Calculations on YSc₄N₅ (Immm, No. 71) with r²SCAN yield a B_0 of 201 GPa.

Calculations on MnCd₃MgO₆ (R-3c, No. 167) with r²SCAN yield a maximum spin magnetic moment on a single atom of 2.910 μ_B.

Calculations on Nb4CN3 (P-3m1) (+0.5% uniaxial strain along [0001]) with PBEsol yield an a of 3.056 Å, a unit cell dimension c of 10.69 Å, a theoretical density of 8.171 g cm⁻³, an average nearest-neighbour interatomic distance of 2.183 Å, a shortest center-to-vertex distance in the N coordination polyhedron of 2.186 Å and a longest N–X distance (X = first-shell neighbor) of 2.296 Å.

With GW (G0W0@PBE), we obtain for BrF₃ (Cmc2₁, No. 36) (under biaxial strain of +1% in the (001) plane) a theoretical bandgap energy of 5.31 eV.

With rSCAN, we obtain for Ta6AlSb (Pm-3) a density of states N(E) averaged over approximately E_F ± 0.2 eV of 1.104 states/eV per atom.

With rev-vdW-DF2, we obtain for MnS2 (R-3m) a net spin moment of 0.93 μB per atom.

Calculations on MoW₂O₉ (Cmmm, No. 65) with PBE (remark: doubtful) yield a hole eff. mass (directional harmonic avg.) of 1.857 m_0.

Calculations on a freestanding sheet of Sb₂SeTe₂ with HSE06@PBE yield a VBM depth below vacuum of 5.18 eV.

Calculations on MoWN₂Br₂ (P-6m2, No. 187) (pressurized to 20 GPa) with PBE+D3(BJ) yield a theoretical bandgap energy of 0.00 eV.

Calculations on half-Heusler BiNiLu with PET-OMat-S (machine-learned potential) yield a mean atomic volume of 21.8 Å3/atom.

With PBEsol, we obtain for ordered Sn₀.₂₅Ge₀.₇₅ (P-4m2, No. 115) an elastic-constant Debye temperature T_D of 288.0 K.

With PET-OMAD-S (machine-learned potential), we obtain for Zn₂Hg₂S₃Se (P3m1, No. 156) a second-order elastic constant C44 of 19.54 GPa, a Poisson's ratio (Hill) of 0.346, a longitudinal wave velocity of the polycrystalline aggregate of 3.731 km s⁻¹, a v_t (polycrystal) of 1.810 km s⁻¹ and an elastic-constant Debye temperature T_D of 213.2 K.